We ran PET-MAD-S 1.6 (machine-learned potential) on K$_{4}$BeP$_{2}$ (11$\bar{2}$0) in R$\bar{3}$m (11.0 Å thick) and found that its surface energy is 0.4 J/m².